| crystal | space group | case | functional | remark | ionization potential [eV] | observed |
|---|---|---|---|---|---|---|
| beta-MgCl<sub>2</sub> | - | two-dimensional structure, 2-layer-thick film | HSE06@PBE | - | 9.2 | - |
| GaAlN2 | - | (11-20) film, about 8 Å thick | PBEsol | - | 5.8 | - |
| InAs | Pa-3 | (001) surface, 7.5 Å film | r2SCAN | doubtful: the cells may differ in a second way, such as a distortion that only some of them made, so their differences needn't come from the stated change | 5.4 | InAs (F-43m): ionisation energy = 5.3 eV (photoemission threshold) |
| KSbO<sub>2</sub> (001) | #15 | 9.2 Å thick film | LAK | - | 4.6 | - |
| GeO | #129 | two-dimensional structure, 1-layer slab | r2SCAN+rVV10 | - | 6.0 | - |
| ZrCs<sub>2</sub>I<sub>6</sub> (111) | #225 | 6.7 Å thick film | HSE06@PBE | - | 6.3 | - |
| AlGaInP<sub>3</sub> (11-20) | #156 | 8.0 Å thick film | HSE06@PBE | - | 5.9 | - |
| Ge3Si | P63mc | (10-10) surface, 10.3 Å film, hydrogen-capped | HSE06@PBE | - | 4.7 | - |
| α-NaFeO2-type HfSrN<sub>2</sub> (11-20) | #166 | 8.2 Å thick film | HSE06@PBE | - | 3.2 | - |
| WSSe | #156 | two-dimensional structure, 1-layer slab | PBE+SOC | doubtful | 5.6 | - |
| AsBr2Pb2Rb(11-20) | P-6m2, no. 187 | 4.3 Å film | r2SCAN+rVV10 | - | 4.4 | - |
| Mg3SSe2 | I-4m2 | (100) surface, 8.3 Å film | HSE06@PBE | - | 6.9 | - |
| HgTe | P3221 | (10-10) surface, 15.1 Å film | PBE+rVV10L | - | 5.2 | HgTe (F-43m): ionisation energy = 5.5 eV (photoelectric threshold) |
| HfGeTe<sub>4</sub> (110) | #36 | 7.7 Å thick film | r2SCAN | - | 4.9 | - |
| CuPt-ordered In2PAs | R3m | (11-20) surface, 8.5 Å film | PBE | - | 5.0 | - |
| wurtzite InSb (10-10) | - | 4.0 Å thick film | r2SCAN | - | 5.0 | InSb (F-43m): ionisation energy = 4.8 eV (photoemission threshold) |
| stishovite (SiO<sub>2</sub>) | - | (100) slab, 8.5 Å thick film | HSE06@PBE | - | 10.0 | SiO2 (amorphous): ionisation energy = 9.4 eV |
| Sb4Se3Te3 | Pm | sheet, 3 layers | r2SCAN | doubtful | 5.3 | - |
| Na<sub>2</sub>H<sub>6</sub>SnO<sub>6</sub> | #148 | two-dimensional structure, 2-layer-thick film | vdW-DF-C09 | - | 5.8 | - |
| In<sub>3</sub>As<sub>2</sub>Sb (11-20) | #156 | 8.8 Å thick film | PBEsol | - | 4.8 | - |
| SnGe (10-10) | #186 | 11.2 Å slab, dangling bonds saturated with H | LDA | - | 4.5 | - |
| 15R-ZnS (11-20) | - | 7.6 Å thick film | PBEsol | - | 6.1 | ZnS (phase not stated): ionisation energy = 7.5 eV (photothreshold) |
| Al<sub>3</sub>As<sub>2</sub>Sb (11-20) | #156 | 6.2 Å thick film | PBEsol | - | 5.1 | - |
| ZnMgSe<sub>2</sub> (11-20) | #156 | 8.2 Å thick film | r2SCAN+rVV10 | - | 6.4 | - |